Calculated properties

BaH₂ [#225]; MACE-MPA-0+D3(BJ) (machine-learned potential); energy relative to the P63/mmc phase: 40.93 meV/atom